Computed values

Calculations on the reaction Ru(chd)(CO)3* + O* → Ru(CO)3* + cyclo[CH(O)CH2CH2CHCHCH]* on Ru(10-15) precovered with 5.9 O per nm² (1.69 nm² cell, chd: 1,3-cyclohexadiene) with rev-vdW-DF2 (remark: this method missed its lab check on clean surfaces' barriers; the barrier may be far too high, as the path may not begin at the reactant's lowest pose; the layer rearranges into a higher form than its reference, and a lower one may exist; the search may have missed a lower arrangement of the layer; the clean surface was searched harder than the layer; only an estimate, as no saddle converged; it binds differently on the clean surface; the clean surface's cell may differ in width; the clean surface's value is doubtful) yield a ΔΔE_TS (covered − clean, each vs. gas phase) of 1.66 eV. With PBEsol ΔSCF on r2SCAN+rVV10 geometries, we obtain for an O atom (in C6H15O3Si; bonded to C and Si; one of 2 alike) of reacted Si(OEt)4 (split into C6H15O3Si (on Hf and O) and C2H5O (on Hf)) on (001) facet of monoclinic-phase HfO2, fluorinated to 7.6 bridging F per nm² (surface coverage 0.95 nm⁻²) (remark: its lab check passed, but had no case like this; one of several forms of this termination; the surface is metastable, as it has a lower form; other products may be lower) a binding energy Eb of the oxygen 1s level with respect to the vacuum level of the surface without adsorbates (calibrated to one measured line) of 537.99 eV and a XPS chemical shift of O 1s from the substrate component of 1.48 eV. With r2SCAN, we obtain for ZnO (P63mc) (hexagonal wurtzite, stretched by the same strain along both axes in (11-20), thickness unconstrained) a perpendicular strain ε⊥ at an in-plane biaxial strain of 0.8% of -0.9 %, a perpendicular strain ε⊥ at an in-plane biaxial strain of 2% of -2.2 %, a perpendicular strain ε⊥ at an in-plane biaxial strain of 4% of -4.0 %, a perpendicular strain ε⊥ at an in-plane biaxial strain of 6% of -5.6 %, a perpendicular strain ε⊥ at an in-plane biaxial strain of 8% of -6.8 % and a perpendicular strain ε⊥ at an in-plane biaxial strain of 10% of -7.7 %. With r2SCAN on HSE06 geometries, we obtain for the (Li_i–Mg_Si) defect complex in quartz (SiO2) (P3221) (charge 0, spin 1/2, about C1 symmetry, nucleus: O with 1 Si at 1.67 Å and 1 Mg at 1.99 Å, with the most spin) an e²qQ/h for ¹⁷O of -12.7 MHz and an atomic spin population (Voronoi partitioning) of 0.764 electrons.